DFT results

Zr2Mo2Si (P4/nmm); r2SCAN; ρ_calc 7.54 g/cm³; energy above the lowest-energy combination of other phases 298 meV per atom; atomization energy per atom 5.69 eV atom⁻¹; DOS(EF) 0.30 per eV per atom
BN6P3 (C2, #5); r2SCAN; shear modulus 109 GPa; modulus of elasticity 267 GPa
BiF6Mn (P-1, #2); r2SCAN+U+rVV10; calculated band gap 1.58 eV
Cu3O3Sr (Amm2, #38); r2SCAN; V/N 15.6 Å³/atom